Calculated properties

SrAu$_{2}$AgZn$_{2}$ (P$\bar{3}$m1) by HSE06 (remark: doubtful: it includes the strain energy of another functional's geometry) → heat of formation -0.41 eV/atom
Ti2NSb (P63/mmc) by HSE06 → heat of formation -1.12 eV/atom
In$_{2}$Ga$_{2}$Sb$_{3}$As (P3m1) by HSE06 → heat of formation -0.20 eV/atom
Ti$_{4}$PdAg$_{3}$ (P4/mmm) by r2SCAN → heat of formation -0.04 eV/atom
ZrTiBSe (P$\bar{6}$m2) by BEEF-vdW → heat of formation -0.96 eV/atom
Ba$_{2}$LuZrO$_{6}$ (C2/m) by r2SCAN → heat of formation -3.31 eV/atom
Pt$_{3}$TeSe$_{5}$ (R3) by rVV10 → heat of formation -0.35 eV/atom
WPt (Amm2) by AM05 (remark: doubtful: it includes the strain energy of another functional's geometry) → heat of formation -0.20 eV/atom
SrS3 (P-421m) by BEEF-vdW → heat of formation -1.13 eV/atom
Nb$_{2}$Pt (I4/mcm) by HSE06 → heat of formation -0.50 eV/atom
CoRh$_{2}$Pt (I$\bar{4}$m2) by RPA@PBEsol (remark: doubtful: it includes the strain energy of another functional's geometry) → heat of formation -0.04 eV/atom
Mg$_{3}$BAsO$_{3}$ (P6$_{3}$/mmc) by LDA (remark: doubtful: it includes the strain energy of another functional's geometry) → heat of formation -2.12 eV/atom
HfSH2 (Pmn21) by RPA@r²SCAN → heat of formation -0.95 eV/atom
BeAlGaTe$_{3}$Se (P1) by PBEsol → heat of formation -0.42 eV/atom
Pd4Ag4AlGa (Cmmm) by r2SCAN → heat of formation -0.43 eV/atom
CaCuGeSi$_{2}$ (I4mm) by PBEsol → heat of formation -0.31 eV/atom
K2TiBr4Cl2 (I4/mmm) by r²SCAN+rVV10 → heat of formation -1.96 eV/atom
LiAg$_{2}$NbSeS$_{3}$ (Cm) by PET-OMat-S (machine-learned potential) → heat of formation -0.71 eV/atom
BaLaIr$_{2}$Ge$_{6}$ (Amm2) by r2SCAN → heat of formation -0.67 eV/atom
Cu$_{2}$ZrP$_{2}$ (P$\bar{3}$m1) by PBEsol → heat of formation -0.73 eV/atom
CaLaZnIn (F-43m) by MACE-MPA-0 (machine-learned potential) → heat of formation -0.42 eV/atom
In4Al3P4Bi3 (R3m) by r2SCAN → heat of formation -0.21 eV/atom
Rb3AsSe4 (I-43m) by PET-OMAD-S (machine-learned potential) → heat of formation -0.76 eV/atom
Mo$_{2}$VC$_{2}$ (R$\bar{3}$m) by PBEsol → heat of formation -0.30 eV/atom